Computed values

NbP [I41md], -2.4% biaxial strain in the (100) plane by LDA → ΔE vs. the undeformed cell 18.96 meV atom⁻¹, mean biaxial stress (tension positive) -8.415 GPa
ilmenite SnCdO3 [R-3, No. 148], +0.8% [0001] uniaxial strain by PET-OMAD-S+D3(BJ) (machine-learned potential) → ΔE vs. the undeformed cell 0.289 meV atom⁻¹, uniaxial tensile stress (negative in compression) 0.905 GPa
tetragonal InCsCl4 [P4_2/nmc, No. 137], under biaxial strain of -2.25% in the (001) plane by PET-OMat-S (machine-learned potential) → ΔE vs. the undeformed cell 1.799 meV atom⁻¹, mean biaxial stress (tension positive) -0.337 GPa
10H-ZnS [P63mc], +1.5% uniaxial strain along [0001] by PET-MAD-S 1.6 (machine-learned potential) → ΔE vs. the undeformed cell 1.505 meV atom⁻¹, uniaxial tensile stress (negative in compression) 1.706 GPa
orthorhombic Na2KCl3 [Immm, No. 71], +2% [100] uniaxial strain by PET-OMAD-S (machine-learned potential) → ΔE vs. the undeformed cell 0.869 meV atom⁻¹, uniaxial tensile stress (negative in compression) 0.558 GPa
trigonal GeSi4C4Sn [P3m1, No. 156], under biaxial strain of -0.75% in the (0001) plane by rev-vdW-DF2 → ΔE vs. the undeformed cell 2.035 meV atom⁻¹, mean biaxial stress (tension positive) -3.265 GPa
tetragonal Co8Mo3Ti [P-4m2, No. 115], +2% (001) biaxial strain, out-of-plane dimension fixed by EAM (force field) → ΔE vs. the undeformed cell 11.88 meV atom⁻¹, mean biaxial stress (tension positive) 7.018 GPa
tetragonal AgLiBaGeSe4 [I-4, No. 82], +1% [001] uniaxial strain by PET-MAD-S 1.6+D3(BJ) (machine-learned potential) → ΔE vs. the undeformed cell 0.268 meV atom⁻¹, uniaxial tensile stress (negative in compression) 0.317 GPa
Cu2NiSn [Amm2], +1% biaxial strain in the (001) plane by SevenNet-0 (machine-learned potential) → ΔE vs. the undeformed cell 1.186 meV atom⁻¹, mean biaxial stress (tension positive) 1.357 GPa
WS2, atomically thin sheet, +0.5% uniaxial strain along the shortest lattice vector by PBE → ΔE vs. the undeformed cell 0.309 meV atom⁻¹, 2D uniaxial stress σ (positive in tension) 0.659 N/m
ScAlO3 [R32], -1% biaxial strain in the (0001) plane by PBE → ΔE vs. the undeformed cell 2.955 meV atom⁻¹, mean biaxial stress (tension positive) -4.329 GPa
monoclinic Ni3Pd [C2/m, No. 12], +0.8% [001] uniaxial strain by MEAM (force field) → ΔE vs. the undeformed cell 0.292 meV atom⁻¹, uniaxial tensile stress (negative in compression) 0.988 GPa
trigonal NiPtFe [P3m1, No. 156], +2% (0001) biaxial strain, out-of-plane dimension fixed by EAM (force field) → ΔE vs. the undeformed cell 11.90 meV atom⁻¹, mean biaxial stress (tension positive) 7.500 GPa
monoclinic InSc3N4 [C2/m, No. 12], under biaxial strain of +1.5% in the (001) plane by PET-OMat-S (machine-learned potential) → ΔE vs. the undeformed cell 5.772 meV atom⁻¹, mean biaxial stress (tension positive) 5.043 GPa
orthorhombic AuLaCaSi3 [Amm2, No. 38], -2.25% (001) biaxial strain, out-of-plane dimension fixed by CHGNet 0.3.0 (machine-learned potential) → ΔE vs. the undeformed cell 8.497 meV atom⁻¹, mean biaxial stress (tension positive) -2.928 GPa
wurtzite InSb [P6_3mc, No. 186], uniaxial [1-100] strain of +1.5%, laterally clamped by LDA → ΔE vs. the undeformed cell 1.780 meV atom⁻¹, uniaxial tensile stress (negative in compression) 1.126 GPa
hexagonal SnCdCa [P-62m, No. 189], +3.38% [11-20]/[1-100] shear strain by PET-MAD-S 1.6 (machine-learned potential) → ΔE vs. the undeformed cell 2.591 meV atom⁻¹, shear component of the stress tensor 0.959 GPa
trigonal Se [P3221], -3.6% biaxial strain in the (0001) plane, other dimensions held by LDA → ΔE vs. the undeformed cell 18.07 meV atom⁻¹, mean biaxial stress (tension positive) -3.425 GPa
monoclinic Ge3SiO8 [P2/m, No. 10], +2.4% (010) biaxial strain, out-of-plane dimension fixed by PBEsol (remark: doubtful) → ΔE vs. the undeformed cell 14.71 meV atom⁻¹
monoclinic Zn4MgO5 [C2/m, No. 12], +2.25% [001] uniaxial strain by rigid-ion Morse (force field) → ΔE vs. the undeformed cell 4.265 meV atom⁻¹, uniaxial tensile stress (negative in compression) 6.711 GPa
hexagonal ZnSe, under biaxial strain of -1% in the (0001) plane by PBE → ΔE vs. the undeformed cell 1.991 meV atom⁻¹, mean biaxial stress (tension positive) -1.244 GPa
monoclinic In3Sc4YN8 [Pm, No. 6], under biaxial strain of -2% in the (001) plane by MACE-MPA-0 (machine-learned potential) → ΔE vs. the undeformed cell 12.42 meV atom⁻¹, mean biaxial stress (tension positive) -8.265 GPa
orthorhombic CuMgP [Pnma, No. 62], +1.8% [001]/[010] shear strain by PBE → ΔE vs. the undeformed cell 0.725 meV atom⁻¹, shear component of the stress tensor 0.864 GPa
Ga3Al2Sb5 [R3m], +3% uniaxial strain along [1-100] by MACE-MPA-0 (machine-learned potential) → ΔE vs. the undeformed cell 5.686 meV atom⁻¹, uniaxial tensile stress (negative in compression) 2.048 GPa
monoclinic Co2CdO3 [C2/m, No. 12], under biaxial strain of +2% in the (001) plane by PET-OMat-S (machine-learned potential) (remark: doubtful) → ΔE vs. the undeformed cell 6.308 meV atom⁻¹, mean biaxial stress (tension positive) 4.533 GPa
tetragonal ZnCs3Cl5 [I4/mcm, No. 140], +1.5% [110] uniaxial strain by MACE-MPA-0+D3(BJ) (machine-learned potential) → ΔE vs. the undeformed cell 0.348 meV atom⁻¹, uniaxial tensile stress (negative in compression) 0.211 GPa
Pb3SnSe4 [P4/mmm], +1.6% uniaxial strain along [110] by GFN1-xTB (tight binding) → ΔE vs. the undeformed cell 5.576 meV atom⁻¹, uniaxial tensile stress (negative in compression) 4.338 GPa
orthorhombic InAuMg2 [Pmm2, No. 25], under biaxial strain of -1% in the (010) plane by PET-OMat-S (machine-learned potential) → ΔE vs. the undeformed cell 1.096 meV atom⁻¹, mean biaxial stress (tension positive) -0.808 GPa
Ga4In2Se3S3, atomically thin sheet, +1.5% uniaxial strain along the shortest lattice vector by MACE-MPA-0 (machine-learned potential) → ΔE vs. the undeformed cell 1.341 meV atom⁻¹, 2D uniaxial stress σ (positive in tension) 0.886 N/m
monoclinic In6As5Sb [Pm, No. 6], +3% [010]/[100] shear strain by PBE → ΔE vs. the undeformed cell 2.151 meV atom⁻¹, shear component of the stress tensor 0.760 GPa
BaSrZrSnO6 [F-43m], -1.5% uniaxial strain along [001] by rigid-ion Morse (force field) → ΔE vs. the undeformed cell 2.950 meV atom⁻¹, uniaxial tensile stress (negative in compression) -4.552 GPa
wurtzite InP [P6_3mc, No. 186], +2% [0001] uniaxial strain by Vashishta (force field) → ΔE vs. the undeformed cell 3.441 meV atom⁻¹, uniaxial tensile stress (negative in compression) 2.169 GPa